rev-vdW-DF2 gives atomic Rh adsorbed on Rh(111) precovered with 7.9 O per nm² (1.01 nm² cell) (remark: the layer rearranges into a higher form than its reference, and a lower one may exist; the search may have missed a lower arrangement of the layer) a shortest bond from adsorbate Rh to surface Rh of 2.41 Å.